KNiCl3 in Pm-3m, cubic was studied in r2SCAN+U+rVV10, where its density equals 3.07 g/cm³ and its energy above competing phases equals 38 meV/atom.